DFT results

When splitting of Si(OSiH3)(OH)2–CH3 (a cluster mimicking low-k organosilica) at the Si–C bond by F⁻ in water (3 additional explicit water molecules, 1 M etchant, associative mechanism) is calculated with PBE0-D3(BJ)/SMD//B3LYP-D4 (remark: this method missed its lab check), the Gibbs energy of the reactant complex relative to the separated reactants (25 °C) is 15.4 kJ/mol, the Gibbs energy of the first transition state relative to the separated reactants (Si-F forms, 25 °C) is 62.7 kJ/mol, the Gibbs energy of the intermediate relative to the separated reactants (adduct, 25 °C) is 48.0 kJ/mol, the Gibbs energy of the second transition state relative to the separated reactants (Si-C breaks and H transfer, 25 °C) is 163.1 kJ/mol and the Gibbs energy of the product complex relative to the separated reactants (25 °C) is -60.0 kJ/mol. We ran RPBE on rescaled r2SCAN geometries on a free-standing [100] nanowire (d = 1.19 nm) of cubic titanium nitride (Fm-3m) (wire stoichiometry Ti25N25, 50 atoms in the 1D unit cell) (remark: not checked against measurements) and found that its excess energy over the bulk crystal (0 K) is 0.257 eV/atom and its excess energy per nominal surface area (0 K) is 1.27 J/m². We ran r2SCAN ΔSCF on an interstitial H atom paired with Ge replacing Si in 4H-silicon carbide (4H polytype, charge +1, on the Si site with 4 C at 1.89 to 1.90 Å, atom: Ge with 4 C at 1.94 to 2.04 Å, part of the defect) (remark: such values missed their lab check) and found that its core-level Ge 2p binding-energy shift (relative to Ge on Si's site at charge 0) is 0.94 eV, its initial-state part of the Ge 2p shift (relative to Ge on Si's site at charge 0) is 0.92 eV and its final-state (screening) part of the Ge 2p shift (relative to Ge on Si's site at charge 0) is 0.02 eV. We ran DD-RSH-CAM on Si on Ga's site in ZnInGaO4 (R3m) and found that its distance from the Si atom to its nearest neighbour, O (charge +1) is 1.72 Å and its displacement of the Si atom from the lattice site (charge +1) is 0.02 Å. We ran PBE0-D3(BJ) on the gas-phase reaction GeCl3(NHtBu) → GeCl3 + NHtBu and found that its Ge-N distance to the leaving ligand in the reactant is 1.790 Å, its total Wiberg-Mayer bond order to the leaving ligand is 0.93, its relaxed force constant of the bond that breaks is 357 N/m, its Bader charge on the leaving ligand in the reactant is -0.43 e and its electronic dissociation energy to unrelaxed fragments is 334 kJ/mol. We ran r2SCAN+rVV10 on the reaction H2O(g) → OH* + H* (dissociative adsorption; OH goes to the Si adatom and H to the Si rest atom) at an adatom and the nearest rest atom (bare Si and bare Si) on clean Si(111)-2×2 with adatoms (A_cell = 1.54 nm²) (remark: this method missed its lab check on barriers) and found that its activation barrier (from the adsorbed state) is 0.16 eV, its transition-state energy (relative to the separated reactants) is -0.20 eV and its reverse barrier is 2.35 eV. When the reaction Ru(tmm)(CO)3 → C7H5O3Ru* + H* (by C-H scission; Ru(tmm)(CO)3 = tricarbonyl(trimethylenemethane)ruthenium) at a full inhibitor layer of (dimethylamino)trimethylsilane (bound by SiMe3(NMe2) → SiC5H14N* + ½ H2; 2.0 per nm²) on bare W(110) (1.48 nm² cell, gas at 10 Pa) is calculated with transition-state theory on optB88-vdW//r2SCAN+rVV10 (remark: not checked against measurements; assumes that the H is carried off; with estimated vibrations), the log10 of the net rate per site in s⁻¹, ignoring competing reactions (150 °C) is -9.0, the log10 of the net rate per site in s⁻¹, ignoring competing reactions (250 °C) is -7.9 and the log10 of the net rate per site in s⁻¹, ignoring competing reactions (350 °C) is -7.1. When In replacing Hf paired with F replacing O in monoclinic hafnium oxide (charge 0, on the O site with 3 Hf at 2.04 to 2.14 Å, atom: In with 6 O at 2.10 to 2.33 Å and 1 F at 2.37 Å, part of the defect) is calculated with PBEsol ΔSCF on r2SCAN geometries (remark: such values missed their lab check, which had only other elements), the core-level In 3d binding-energy shift (relative to In on Hf's site at charge -1) is 0.43 eV. We ran CCSD(T) with measured sublimation enthalpies and rev-vdW-DF2's formation energy of the solid on the reaction 3 Ir(CH2CHCH2)3(g) + 10 SiH3Cl(g) → Ir3Si5(s) + 9 CH3CHCH2(g) + 5 SiCl2(g) + 21/2 H2(g) and found that its reaction enthalpy at 298 K is -4.25 eV. We ran ωB97M(2)//PBE0-D3(BJ) on the gas-phase reaction [YF3]2 → 2 YF3 (remark: not checked against measurements) and found that its dissociation enthalpy at 298 K is 256.0 kJ/mol. We ran r2SCAN meta-GGA on the Cl_O defect in a-In-Ga-Zn-O with a cation ratio of In:Ga:Zn = 2:2:1 (3-fold O site, pre-defect bonds to In of 2.04/2.06/2.07 Å) (remark: a learned potential made the glass; not checked against measurements; one site in one model) and found that its transition level below conduction band (+1/-1) is -0.98 eV. We ran scalar-relativistic ωB97M-V on an isolated pair of neutral Na and Te atoms (lowest electronic state found, relative to the separate atoms) (remark: not checked against measurements) and found that its interaction energy (2.2 Å apart) is -0.791 eV and its interaction energy (2.4 Å apart) is -1.725 eV. When the gas-phase dissociative ionization e⁻ + GeMeCl3 → GeCl3⁺ + CH3 + 2 e⁻ is calculated with r2SCAN-D4//ωB97X-D3(BJ) (remark: not checked against measurements), the thermochemical threshold energy at 0 K is 11.65 eV. We ran transition-state theory on rev-vdW-DF2//r2SCAN+rVV10 (no better than guessing on published processes) on the initial uptake of HfI4 after the inhibitor acetylacetone (enol) (100 Pa; a layer with a one-molecule gap in each cell wherever it stays) on clean Cu(111) vs. amorphous HfO2 with 6.7 OH/nm² (precursor pressure of 10 Pa) (remark: this method missed its lab check on sticking probabilities; first steps on ideal surfaces, not a film's selectivity; one patch of a glass that a learned potential made; this approach missed its lab check on selectivity; uptake on Cu(111) may be too high; uptake on HfO2 is rough) and found that its log10 of the uptake rate on Cu(111) over that on HfO2 (150 °C) is 7.2 and its log10 of the uptake rate on Cu(111) over that on HfO2 (250 °C) is 6.9. When the reaction HCHO* → CH2* + O* on Al/Rh-terminated RhAl(110) is calculated with harmonic transition-state theory on rev-vdW-DF2 (remark: this method missed its lab check on barriers), the log10 of the forward rate constant in s⁻¹ (200 °C) is 8.1, the log10 of the forward rate constant in s⁻¹ (300 °C) is 9.0, the log10 of the forward rate constant in s⁻¹ (400 °C) is 9.6, the log10 of the backward rate constant in s⁻¹ (300 °C, per site at unit coverages) is 4.7 and the log10 of the reaction probability per collision from the gas (300 °C) is 0.0. We ran DFT (PBEsol) on CaZrO3 in its perovskite form (space group Pnma, zero stress, pseudocubic axes with a ≤ b ≤ c) (remark: the same calculation in PBEsol on the r2SCAN+rVV10 structure missed its lab check) and found that its optical permittivity along a is 4.63, its optical permittivity along b is 4.71 and its optical permittivity along c is 4.71. When a P atom (bonded to 3 H, and to Mo of the surface) of intact adsorbed PH3 on Mo(110), with half a layer of O in threefold hollows (2×1) (coverage 0.89 per nm²) is calculated with r2SCAN on r2SCAN+rVV10 geometries, the Bader charge of P (ground state) is 1.47 e, the Bader charge of P (with the core hole, counting its charge) is 0.26 e and the adsorbate's gain of Bader electrons with the core hole (which overstates the charge transfer) is 0.68. We ran harmonic transition-state theory on optB88-vdW//rev-vdW-DF2 on the reaction Si3H8* + Br* → SiH3SiH2SiH2* + HBr* on Si-terminated Mo3Si(110) (remark: the same calculation in rev-vdW-DF2 missed its lab check on barriers) and found that its log10 of the forward rate constant in s⁻¹ (200 °C, per site at unit coverages) is 1.2, its log10 of the forward rate constant in s⁻¹ (300 °C, per site at unit coverages) is 3.1 and its log10 of the forward rate constant in s⁻¹ (400 °C, per site at unit coverages) is 4.5. We ran r2SCAN+rVV10 on the P21/c monoclinic phase of Hf0.5Zr0.5O2 with Si dopants occupying 6.25% of cation sites (on a (001) polar-phase template at -2% epitaxial strain, in its own energetically favored orientation, one Hf15Zr15Si2O64 quasirandom configuration) (remark: not checked against measurements; the monoclinic phase is strongly distorted) and found that its shortest edge of the pseudocubic cell is 4.922 Å, its middle edge of the pseudocubic cell is 5.188 Å and its longest edge of the pseudocubic cell is 5.404 Å. When an O atom (bonded to 2 Ga and 1 Zn at 1.79 to 1.93 Å) in amorphous gallium zinc oxide with an atomic Ga:Zn ratio of 5:1 (non-defective cell, melt-quench realization 1) is calculated with r2SCAN meta-GGA (remark: such values missed their lab check; a learned potential made the glass), the quadrupole coupling C_Q of ¹⁷O is 4.52 MHz and the field-gradient asymmetry η is 0.47. When the thermal ALD recipe for Rh on Rh(111) (Rh(acac)(cod)/purge/NH3/purge/H2/purge) (doses: 10 Pa for 2 s then 100 Pa for 10 s then 100 Pa for 10 s, with 5 s purges, acac: acetylacetonate, cod: 1,5-cyclooctadiene) is calculated with a mean-field microkinetic model on r2SCAN+rVV10//rev-vdW-DF2 (worse than guessing on published processes) (remark: this model missed its lab check; the model has no sink for the precursor's carbon, so any that stays limits growth; the slab's lower magnetic state isn't used; no growth of Rh; that may be false, as this functional puts deposition too far uphill), the net Rh growth per cycle (100 °C) is 0.00 atoms/nm² and the net Rh growth per cycle (200 °C) is 0.00 atoms/nm². We ran r2SCAN meta-GGA on an added Ir atom in a-WN (largest-void insertion with ionic relaxation, mean of the per-site values) (remark: a learned potential made the glass) and found that its Bader charge of Ir (at the easiest hop's saddle) is -0.19 e, its Bader volume of Ir (at the easiest hop's saddle) is 18.0 Å³, its magnetic moment of Ir (at the easiest hop's saddle) is 0.0 μB and its distance from Ir to its nearest atom (at the easiest hop's saddle) is 1.98 Å. We ran r2SCAN meta-GGA on fcc Al(111) under a thin melt-quenched Si3N4 layer (layer of 51 atoms per nm², mean of 2 samples, 111 Å² surface cell) (remark: not checked against measurements; a learned potential made the layer) and found that its fraction of reflected electrons that keep their in-plane wavevector is 0.16 and its fraction of electrons reflected into another band is 0.13. We ran r2SCAN-D4/SMD//B3LYP-D4 on acid hydrolysis of the Sn–O bond in the SnO2 cluster model Sn(OH)3-OSn(OH)3 by aqueous H3O⁺ (extra explicit H2O: 2, etchant: 1 mol/L, reaction type: hydrolysis) (remark: this method missed its lab check; the metal has fewer neighbors than in many solids, so may react far more easily than its film; the metal may hold too few waters; ωB97M-V's barriers on metals are below measured ones; forms with a further bridge, which can be much lower, were left out) and found that its Gibbs energy barrier at 25 °C (largest rise from the reactants or any minimum reached first) is 55.9 kJ/mol and its log10 of the Eyring rate per bond in s⁻¹ (25 °C, 1 mol/L of etchant) is 3.0.